Within DFT (r2SCAN), Pd₆VHf (space group P6₃/mmc, No. 194) is found to have a shortest Pd–Pd bond length of 2.76 Å, a first-neighbor distance r(V–Pd) of 2.77 Å and a first-neighbor distance r(Hf–Pd) of 2.78 Å. Au₃Pd₄Mn₂ (space group C2/m, No. 12) was studied in DFT (r2SCAN), where its first-neighbor distance r(Mn–Pd) equals 2.75 Å and its first-neighbor distance r(Pd–Au) equals 2.77 Å. Within DFT (r2SCAN), GaZnCa₂ (space group Amm2, No. 38) is found to have a first-neighbor distance r(Zn–Ga) of 2.66 Å, a first-neighbor distance r(Ca–Zn) of 3.08 Å and a first-neighbor distance r(Ca–Ga) of 3.13 Å. Sn₄Rh₂Ni (space group R-3m, No. 166) was studied in DFT (r2SCAN), where its first-neighbor distance r(Rh–Sn) equals 2.62 Å, its first-neighbor distance r(Ni–Rh) equals 2.63 Å and its first-neighbor distance r(Ni–Sn) equals 2.67 Å.